Calculated properties

Crystal & Symmetry & Functional & Calculated electronic band gap [eV] & measured \\
\hline
CuCaBa$_3$Si$_6$O$_{17}$ & Ama2 & r2SCAN & 2.01 & - \\
aluminum telluride & Cc & HSE06 & 2.08 & Al2Te3 (hexagonal, P63mc): band gap 2.3 eV \\
MnK$_6$S$_4$ & P6$_3$mc & r²SCAN+rVV10 & 1.89 & - \\
fluorobenzoic acid & P2$_1$/c & r²SCAN+rVV10 & 3.61 & - \\
InMg$_2$Y$_2$ & R-3m & r2SCAN & 0.00 & - \\
Tl2ZnFeF6 & Immm & HSE06 & 3.20 & - \\
CsRu(AsO4)2 & P-3 & HSE06 & 2.32 & - \\
CrTaSe4 & P2/m & HSE06 & 0.00 & - \\